When orthorhombic LiGe$_{2}$N$_{3}$ (Cmc2$_{1}$) is calculated with r2SCAN meta-GGA, the ε$_{inf}$ is 4.82, the frequency of the softest optical mode at the Brillouin-zone center is 166 cm^-1 and the highest zone-centre phonon wavenumber with the longitudinal-optical (LO) correction is 957 cm^-1. We ran PBE+U on Cs2NaCeF6 (Fm-3m) and found that its ε$_{inf}$ is 2.26, its frequency of the softest optical mode at the Brillouin-zone center is 20 cm^-1 and its highest zone-centre phonon wavenumber with the longitudinal-optical (LO) correction is 434 cm^-1. When tetragonal barium titanium oxide BaTiO$_{3}$ (P4$_{1}$) is calculated with r2SCAN meta-GGA, the ε$_{inf}$ is 5.28, the frequency of the softest optical mode at the Brillouin-zone center is 77 cm^-1 and the highest zone-centre phonon wavenumber with the longitudinal-optical (LO) correction is 739 cm^-1. In the lab, BaTiO3 (P4mm) shows an electronic permittivity of 5.76 (approximate, square of visible refractive index 2.4). When Rb2Ag2SiTe4 (Ibam) is calculated with r2SCAN meta-GGA, the ε$_{inf}$ is 6.16. We ran r2SCAN meta-GGA on orthorhombic PbO$_{2}$H$_{2}$ (Fdd2) and found that its ε$_{inf}$ is 3.77. We ran r2SCAN meta-GGA on monoclinic lutetium hafnium tantalum oxide LuHfTaO$_{6}$ (Pc) and found that its ε$_{inf}$ is 4.50, its frequency of the softest optical mode at the Brillouin-zone center is 79 cm^-1 and its highest zone-centre phonon wavenumber with the longitudinal-optical (LO) correction is 858 cm^-1. When triclinic PbNbBF$_{10}$ (P1) is calculated with r2SCAN meta-GGA, the ε$_{inf}$ is 2.39. When monoclinic KYS$_{2}$O$_{8}$ (C2) is calculated with r2SCAN meta-GGA, the ε$_{inf}$ is 2.51, the frequency of the softest optical mode at the Brillouin-zone center is 96 cm^-1 and the highest zone-centre phonon wavenumber with the longitudinal-optical (LO) correction is 1314 cm^-1. We ran r2SCAN meta-GGA on tetragonal TlInSe2 (I4/mcm) and found that its ε$_{inf}$ is 8.44. When Mn3O(CN2)2 (P-3m1) is calculated with PBE+U, the ε$_{inf}$ is 4.61, the frequency of the softest optical mode at the Brillouin-zone center is 45 cm^-1 and the highest zone-centre phonon wavenumber with the longitudinal-optical (LO) correction is 2189 cm^-1. When hexagonal AlN$_{2}$Cl$_{3}$ (P6$_{3}$mc) is calculated with r2SCAN meta-GGA, the ε$_{inf}$ is 2.31. When orthorhombic cesium potassium platinum phosphide CsKPtP$_{2}$ (Cmcm) is calculated with r2SCAN meta-GGA, the ε$_{inf}$ is 6.84, the frequency of the softest optical mode at the Brillouin-zone center is 41 cm^-1 and the highest zone-centre phonon wavenumber with the longitudinal-optical (LO) correction is 508 cm^-1. We ran r2SCAN meta-GGA on orthorhombic cesium tin iodide CsSn$_{2}$I$_{5}$ (Cmmm) and found that its ε$_{inf}$ is 8.42. When TiMnO$_{3}$-II is calculated with PBE+U, the ε$_{inf}$ is 5.88, the frequency of the softest optical mode at the Brillouin-zone center is 150 cm^-1 and the highest zone-centre phonon wavenumber with the longitudinal-optical (LO) correction is 749 cm^-1. We ran HSE06 hybrid DFT on triclinic Li$_{4}$H$_{7}$N$_{3}$ (P1) and found that its ε$_{inf}$ is 2.56, its frequency of the softest optical mode at the Brillouin-zone center is 166 cm^-1 and its highest zone-centre phonon wavenumber with the longitudinal-optical (LO) correction is 3548 cm^-1. We ran r2SCAN meta-GGA on MgW3N6 (P63/mmc) and found that its ε$_{inf}$ is 11.52, its frequency of the softest optical mode at the Brillouin-zone center is 49 cm^-1 and its highest zone-centre phonon wavenumber with the longitudinal-optical (LO) correction is 1084 cm^-1.